transition-state theory on rev-vdW-DF2//r2SCAN+rVV10 gives the reaction RuCpEt(CO)2 → Ru(C5H5)Et(CO)* + CO* (RuCpEt(CO)2 = dicarbonyl(cyclopentadienyl)(ethyl)ruthenium) at a full inhibitor layer of bis(dimethylamino)dimethylsilane (bound by SiMe2(NMe2)2 → SiC4H12N* + C2H6N*; 1.1 per nm²), less one molecule per cell, on pristine (100) surface of TiN (10 Pa gas pressure, 1.78 nm² cell) (remark: not checked against measurements; an unconfirmed saddle; other bonds change too; with estimated vibrations) a common logarithm of the forward reaction rate coefficient (per second, from the adsorbed state) at 250 °C of 8.3.
ωB97M-V//r2SCAN+rVV10 predicts that the reaction C8H18O3P* + H2O → OctPO3H2 + OH* at a full inhibitor layer of octylphosphonic acid (bound by OctPO3H2 + OH* → PC8H17O3* + H* + H2O; 5.0 per nm²) on amorphous HfO2 with 6.7 OH per nm² (1.19 nm² cell) (remark: r2SCAN+rVV10 missed its lab check on layers' densities and losses; one patch of a glass that a learned potential made; other bonds change too) has a reaction energy from the separated reactants to the adsorbed products of 0.50 eV, a ΔE_rxn (separated reactants → separated products) of 1.83 eV and a desorption energy of the gaseous by-product of 1.33 eV.